Computed values

When rhombohedral PdPtH$_{6}$ in R$\bar{3}$, No. 148 (-0.8% biaxial strain in the (10-10) plane) is calculated with TM, the cell volume per atom is 8 Å³ per atom.
We ran DFT (PBEsol) on tetragonal CGe$_{2}$Si$_{5}$ in I$\bar{4}$2m, No. 121 (+0.75% shear strain between [110] and [001]) (remark: without LO-TO splitting) and found that its maximum zone-center phonon frequency (no LO-TO splitting) is 666 1/cm.
We ran DFT (PBEsol) on rhombohedral ordered Mg$_{0.75}$Zn$_{0.25}$Se in R$\bar{3}$m, No. 166 and found that its elastic stiffness c13 is 39.72 GPa, its elastic stiffness c33 is 127.8 GPa, its elastic stiffness c44 is 40.67 GPa, its Hill-averaged Poisson ratio is 0.252, its longitudinal sound speed in the polycrystalline material is 5.095 km s⁻¹ and its aggregate shear-wave velocity V$_{S}$ is 2.934 km s⁻¹.
We ran PBEsol+D3(BJ) on rhombohedral CaMgAsCl in R$\bar{3}$m, No. 166 (at 6 GPa) and found that its lowest optical-branch frequency at the BZ center (negative for an imaginary mode) is 94.37 1/cm.
We ran HSE06 hybrid DFT on Ga2At3 in I41/amd (+1.5% biaxial strain in the (110) plane, other dimensions held) (remark: doubtful) and found that its density of states within about 0.2 eV of the Fermi energy is 0.106 states/eV per atom.
We ran SevenNet-0 (machine-learned potential) on orthorhombic NiPd$_{2}$O$_{4}$ in Cmmm, No. 65 and found that its largest normal-mode wavenumber at the simulation cell's Brillouin-zone center is 553.8 1/cm.
When Hf2VMoGa2 in No. 115 is calculated with DFT-LDA, the cell volume per atom is 16 Å³ per atom.
We ran PET-OMat-S (machine-learned potential) on C15 TaV2 in Fd-3m (-3% uniaxial strain along [110], other dimensions held) and found that its lowest optical-branch frequency at the BZ center (negative for an imaginary mode) is 152.7 1/cm.